formula & space group & system & method & remark & result \\
\hline
zinc-blende boron arsenide & - & germanium diffusing interstitially, charge state 0 & HSE06 & this method missed its lab check & migration energy E$_m$ for 3D transport 2.03 eV \\
Bi2 S2 Se1 & Immm & bismuth vacancy hopping, ion charge: 3, path: the easiest & HSE06 on a learned potential's paths & - & migration energy 0.77 eV \\
TiN (titanium nitride) & - & v$_\text{Ti}$-mediated Ni$_\text{Ti}$ diffusion & r2SCAN & - & migration barrier for 3D percolation 2.59 eV \\
AlAs (aluminum arsenide) & - & palladium diffusing interstitially, charge state 0 & CCSD(T) embedded in RPA+ & The lowest form's or the saddle's largest moves, in the smaller cell and then in HSE06, add up to over 0.8 Å, so HSE06's value is less sure & migration energy E$_m$ for 3D transport 0.27 eV \\
4H-silicon carbide & P6$_3$mc & v$_\text{C}$-mediated B$_\text{C}$ diffusion, charge state +1 & HSE06 & - & E$_{mig}$ within the (0 0 1) plane 5.26 eV; energy of the highest-lying transition state in which the impurity atom moves 4.05 eV \\
Si (silicon) & - & tantalum diffusing interstitially, charge state +1, unpaired electrons: 2 & CCSD(T) embedded in RPA+ & The program warned of embedding_orbital_count_uncertain & migration energy E$_m$ for 3D transport 2.64 eV \\
ordered crystalline IGZO & - & silver diffusing interstitially, charge state +2, unpaired electrons: 1 & RPA+ on r²SCAN's orbitals & In r2SCAN a form with the displaced host atom further from the guest, or the host further rearranged, lies up to 0.2 eV below the lowest compact form; r2SCAN's gap at that k-point is only 0.42 eV in one structure, and the RPA is unsure at small gaps; this method missed its lab check & migration barrier along [0 1 0] 0.66 eV \\
GaN (gallium nitride) & - & palladium diffusing interstitially, charge state 0 & CCSD(T) embedded in RPA+ & this method missed its lab check & E$_{mig}$ (within the (0 0 1) plane) 0.61 eV \\
tetragonal strontium titanate & I4/mcm & v$_\text{O}$-mediated C$_\text{O}$ diffusion, charge state 0 & HSE06 & - & migration barrier for 3D percolation 2.18 eV; energy of the highest-lying transition state in which the impurity atom moves 2.18 eV \\
GaP (gallium phosphide) & - & cobalt diffusing interstitially, charge state +1, unpaired electrons: 2 & HSE06 & - & migration energy E$_m$ for 3D transport 0.68 eV \\
Y2O3 & - & Si migration by the interstitial mechanism, bixbyite, charge 0 & r2SCAN & this method missed its lab check & migration energy E$_m$ for 3D transport 1.48 eV \\
θ-alumina & C2/m & silicon diffusing interstitially, charge state +4 & r2SCAN & In r2SCAN a form with the displaced host atom further from the guest, or the host further rearranged, lies up to 0.2 eV below the lowest compact form & migration barrier along [0 1 0] 1.46 eV; upper-bound migration energy E$_m$ parallel to the (1 0 0) plane 2.19 eV; migration barrier ΔE$_m$ in all three dimensions (upper limit) 2.44 eV \\
InGaAs2 & P-4m2 & Ar migration by the interstitial mechanism, ordered zinc-blende, charge 0 & r2SCAN & In r2SCAN, at the highest saddle, a mostly filled level lies 0.19 eV above the host's conduction edge, so with that method's gap the defect may not hold this charge there & E$_{mig}$ within the (0 0 1) plane 0.83 eV; migration barrier ΔE$_m$ in all three dimensions (upper limit) 0.99 eV \\
β-gallium oxide & - & v$_\text{Ga}$-mediated Sc$_\text{Ga}$ diffusion, charge state -3 & RPA+ on r²SCAN's orbitals & r2SCAN's barrier changed by -0.47 eV from the smaller supercell to the larger, so it may not be converged in the cell's size; this method missed its lab check & migration barrier along [0 1 0] 1.95 eV \\
garnet YAG & Ia$\bar{3}$d & tin diffusing interstitially, charge state +2 & HSE06 & - & migration barrier for 3D percolation 0.83 eV \\
orthorhombic disilicon dinitride oxide & Cmc2$_1$ & titanium diffusing interstitially, charge state +2, unpaired electrons: 2 & HSE06 & - & migration barrier along [0 0 1] 0.87 eV \\
N2 O1 Ti1 Zn2 & Cmc2$_1$ & zinc vacancy hopping, ion charge: 2, path: the easiest & HSE06 on a learned potential's paths & - & migration energy 0.55 eV \\
rutile tin dioxide & P4$_2$/mnm & gold diffusing interstitially, charge state +1 & r2SCAN & - & migration barrier along [0 0 1] 0.18 eV; migration barrier ΔE$_m$ in all three dimensions (upper limit) 0.87 eV \\
polar orthorhombic hafnium oxide & Pca2$_1$ & helium diffusing interstitially, charge state 0 & HSE06 & - & migration barrier along [0 0 1] 1.41 eV \\
α-quartz germanium dioxide & - & aluminum diffusing interstitially, charge state +3 & RPA+ on r²SCAN's orbitals & this method missed its lab check & migration barrier along [0 0 1] 0.40 eV \\
rhombohedral lithium tantalate & R3c & tin diffusing interstitially, charge state +4 & r2SCAN & In r2SCAN the search met a form with two or more host atoms on other elements' sites, 2.0 eV under the path's top & migration barrier for 3D percolation 4.02 eV \\
monoclinic zirconia & - & hydrogen diffusing interstitially, charge state +1 & RPA+ on r²SCAN's orbitals & this method missed its lab check & E$_{mig}$ (within the (1 0 0) plane) 0.52 eV \\
cuprite cuprous oxide & Pn$\bar{3}$m & cobalt diffusing interstitially, charge state 0, unpaired electrons: 3 & HSE06 & The search reached its limit of time before it had tried every likely hop, so a lower path is likelier than usual; Not every hop of the path was converged in the final supercell & migration barrier for 3D percolation 0.78 eV \\
TiO2 & I41/amd & Zn migration by the interstitial mechanism, anatase, charge +2 & HSE06 & - & migration barrier for 3D percolation 0.66 eV \\